First-principles data

- silver–tin alloy (Sn content: 0.15%, grain size: 25 nm, boundary type: Σ5(310)): PBE saddles and defect formation energies, linear in coverage Ea(Ag) at the annealed GB coverage 0.360 eV
- silver–indium alloy (In content: 0.15%, grain size: 25 nm, boundary type: Σ5(310)): PBE saddles and defect formation energies, linear in coverage Ea(Ag) at the annealed GB coverage 0.352 eV
- Ag with 1% Cu, 200 nm grains and Σ5(310) boundaries: PBE saddles and defect formation energies, linear in coverage Ea(Ag) at the annealed GB coverage 0.519 eV